Computed values

* thermal (plasma-free) ALD of W on W(110), WO₂Cl₂ + HCOOH chemistry, doses: 10 Pa for 2 s then 100 Pa for 10 s, with 5 s purges: a mean-field microkinetic model on r2SCAN+rVV10//rev-vdW-DF2 (worse than guessing on published processes) (remark: this model missed its lab check; saturation is unsure, as dense layers rebuild the surface; self-limited growth, with solid C favoured; not yet steady) net per-cycle W growth at 100 °C 0.64 atoms/nm²